With rev-vdW-DF2, we obtain for 1T-TaSe₂ (-0.75% (0001) biaxial strain) (remark: without LO-TO splitting) a highest optical phonon frequency at Γ of 262 1/cm.
With PBE, we obtain for hcp Fe (P6₃/mmc, No. 194) (remark: without LO-TO splitting) a highest optical phonon frequency at Γ of 317 1/cm.